crystal & system & functional & remark & result \\
\hline
gaseous W(OH) & name: hydroxotungsten & CCSD(T)//ωB97X-D3(BJ) & not checked against measurements & VDE of the anion 1.21 eV \\
gaseous TiH2 & name: titanium dihydride & PBE0-D3(BJ)//ωB97X-D3(BJ) & not checked against measurements; a ground state's spin is unsure; not a one-electron transition, so may not be a spectrum's first strong band & VDE of the anion 0.74 eV \\
gaseous CHCl & name: chloromethylene & r2SCAN-D4//ωB97X-D3(BJ) & not checked against measurements & VDE of the anion 1.76 eV \\
gaseous PdF2 & name: palladium difluoride & B2GP-PLYP-D3(BJ)//ωB97X-D3(BJ) & not checked against measurements & VDE of the anion 4.04 eV \\
gaseous TaMe4 & name: tetramethyltantalum & B2GP-PLYP-D3(BJ)//ωB97X-D3(BJ) & not checked against measurements & VDE of the anion 0.39 eV \\
gaseous TeCl(NHMe) & name: chloro(methylamido)tellurium & ωB97M-V//ωB97X-D3(BJ) & not checked against measurements; spin-contaminated & VDE of the anion 3.06 eV \\
gaseous HfEt(NMe2) & name: (dimethylamido)(ethyl)hafnium & ωB97M-V//ωB97X-D3(BJ) & not checked against measurements; more diffuse functions might bind the anion more & VDE of the anion 0.17 eV \\
gaseous WCp(CO)(NO) & name: carbonyl(cyclopentadienyl)(nitrosyl)tungsten & PBE0-D3(BJ)//ωB97X-D3(BJ) & not checked against measurements & VDE of the anion 1.95 eV \\
gaseous CHF2Cl & name: chlorodifluoromethane & ωB97M-V//ωB97X-D3(BJ) & not checked against measurements; spin-contaminated; not a one-electron transition, so may not be a spectrum's first strong band & E(neutral) − E(anion) at the optimised anion geometry (weakly bound fragments) 4.06 eV \\
gaseous BF3(OH2) & name: aquatrifluoroboron & CCSD(T)//ωB97X-D3(BJ) & not checked against measurements; not a one-electron transition, so may not be a spectrum's first strong band & E(neutral) − E(anion) at the optimised anion geometry (weakly bound fragments) 6.24 eV \\
gaseous NiS & name: nickel monosulfide & B2GP-PLYP-D3(BJ)//ωB97X-D3(BJ) & not checked against measurements; the double hybrid and the other functionals disagree; a ground state's spin is unsure; spin-contaminated; an electronic state is unsure; not a one-electron transition, so may not be a spectrum's first strong band & VDE of the anion 1.03 eV \\
gaseous Ta(OMe)3 & name: trimethoxotantalum & ωB97M-V//ωB97X-D3(BJ) & not checked against measurements; spin-contaminated; the ion is at best metastable & VDE of the anion 0.41 eV \\
gaseous PtOBr2 & name: dibromooxoplatinum & B2GP-PLYP-D3(BJ)//ωB97X-D3(BJ) & not checked against measurements & VDE of the anion 3.83 eV \\
gaseous CH2(SiCl3)2 & name: bis(trichlorosilyl)methane & B2GP-PLYP-D3(BJ)//ωB97X-D3(BJ) & not checked against measurements & VDE of the anion 2.88 eV \\
gaseous HfCl(OMe) & name: chloro(methoxo)hafnium & ωB97M-V//ωB97X-D3(BJ) & not checked against measurements & VDE of the anion 0.80 eV \\
gaseous B(NH3) & name: ammineboron & ωB97M-V//ωB97X-D3(BJ) & not checked against measurements & E(neutral) − E(anion) at the optimised anion geometry (weakly bound fragments) 2.08 eV \\
gaseous OsCp & name: (cyclopentadienyl)osmium & CCSD(T)//ωB97X-D3(BJ) & not checked against measurements; a ground state's spin is unsure & VDE of the anion 0.73 eV \\
gaseous CuH2 & name: copper dihydride & ωB97M-V//ωB97X-D3(BJ) & not checked against measurements & VDE of the anion 2.70 eV \\
gaseous Co(C2Me2)(CO)(NO) & name: (2-butyne)(carbonyl)(nitrosyl)cobalt & r2SCAN-D4//ωB97X-D3(BJ) & not checked against measurements; not a one-electron transition, so may not be a spectrum's first strong band & VDE of the anion 1.47 eV \\
gaseous NiMe2 & name: dimethylnickel & ωB97M-V//ωB97X-D3(BJ) & not checked against measurements & VDE of the anion 1.69 eV \\
gaseous GaMe3(NH3) & name: amminetrimethylgallium & CCSD(T)//ωB97X-D3(BJ) & not checked against measurements; the ion is at best metastable & E(neutral) − E(anion) at the optimised anion geometry (weakly bound fragments) 0.83 eV \\
gaseous SOCl & name: chlorooxosulfur & B2GP-PLYP-D3(BJ)//ωB97X-D3(BJ) & not checked against measurements; a ground state's spin is unsure & VDE of the anion 4.15 eV \\
gaseous ZrI3 & name: zirconium triiodide & r2SCAN-D4//ωB97X-D3(BJ) & not checked against measurements; a ground state's spin is unsure; probably a little low, as the bonds to iodine come out too short & VDE of the anion 1.85 eV \\
gaseous CoCp(CO)(N2) & name: carbonyl(cyclopentadienyl)(dinitrogen)cobalt & PBE0-D3(BJ)//ωB97X-D3(BJ) & not checked against measurements; the double hybrid and the other functionals disagree; the ion is at best metastable & VDE of the anion 1.14 eV \\